Calculated properties

1. germanium, F_i-S_Ge associate, defect charge -1, lattice constants taken from experiment: r²SCAN (remark: such values missed their lab check; one k-point can split like atoms by about 0.3 eV) initial-state Ge 2p binding-energy shift from the perfect crystal (one atom 2.4 Å from the defect's centre, the lower in value of 2 sorts there) -0.97 eV, initial-state Ge 2p binding-energy shift from the perfect crystal (one atom 2.4 Å from the defect's centre, the higher in value of 2 sorts there) 0.19 eV, initial-state Ge 2p binding-energy shift from the perfect crystal (mean over 2 atoms 2.8 Å from the defect's centre) 0.16 eV, initial-state Ge 2p binding-energy shift from the perfect crystal (one atom 3.5 Å from the defect's centre) -0.08 eV, initial-state Ge 2p binding-energy shift from the perfect crystal (mean over 2 atoms 3.8 Å from the defect's centre) -0.33 eV, initial-state Ge 2p binding-energy shift from the perfect crystal (mean over 2 atoms 3.9 Å from the defect's centre) -0.40 eV
2. zinc blende Si0.5Ge0.5 [F-43m], O_i-Sb_Si associate, ordered alloy, q = -1: r²SCAN (remark: such values missed their lab check; one k-point can split like atoms by about 0.3 eV) initial-state Ge 2p binding-energy shift from the perfect crystal (one atom 2.4 Å from the defect's centre) -0.19 eV, initial-state Ge 2p binding-energy shift from the perfect crystal (one atom 2.5 Å from the defect's centre) -0.20 eV, initial-state Si 2p binding-energy shift from the perfect crystal (mean over 2 atoms 2.5 Å from the defect's centre) -0.16 eV, initial-state Ge 2p binding-energy shift from the perfect crystal (one atom 2.6 Å from the defect's centre) 0.06 eV, initial-state Si 2p binding-energy shift from the perfect crystal (one atom 3.2 Å from the defect's centre) -0.33 eV, initial-state Ge 2p binding-energy shift from the perfect crystal (one atom 3.7 Å from the defect's centre, the lower in value of 2 sorts there) -0.82 eV